Simulation summary

Crystal & Symmetry & System & Functional & Remark & Atomic volume [Å³/atom] \\
\hline
HfCo$_2$Si$_2$ & I4/mmm & 2 GPa & LDA & - & 13 \\
Al$_2$GaInP$_2$Sb$_2$ & P2 & - & PBEsol+D3(BJ)+SOC & - & 25 \\
Sn3SiO8 & P-4m2 & at 2.5 GPa & PET-MAD-S 1.6+D3(BJ) (machine-learned potential) & - & 12 \\
Al$_2$BAs$_3$ & I$\bar{4}$m2 & 2 GPa & rSCAN & - & 19 \\
V3GaO8 & Cm & -2.4% uniaxial strain along [010] & PBEsol & - & 11 \\
Cu$_2$MgSiSSe$_3$ & Cm & - & MACE-MPA-0 (machine-learned potential) & - & 22 \\
Li3AgSi2O6 & P21 & - & HSE06 & - & 11 \\
MnPtNi2 & P4/mmm & - & HSE06 & - & 13 \\
ZnMg$_3$S$_2$Te$_2$ & R3m & - & HSE06 & - & 27 \\
IF3 & Cmc21 & - & PBEsol+D3 & doubtful & 16 \\
CaBa$_3$Se$_4$ & P4/mmm & -1.5% axial strain in the [110] direction & PBEsol & - & 33 \\
In$_4$CsBr$_5$ & I4/m & - & r2SCAN & - & 39 \\